Calculated properties

Calculations on BaAg2SiS4 in I222 (on the lattice of BaAg2SiSe4) with DFT-r2SCAN yield a lowest optical phonon at the zone centre (negative if imaginary) of 29.37 cm⁻¹.
With DFT-PBEsol, we obtain for ordered Sn0.2Ge0.8 in R3m (-1.6% uniaxial strain along [0001]) a lowest optical phonon at the zone centre (negative if imaginary) of 35.12 cm⁻¹.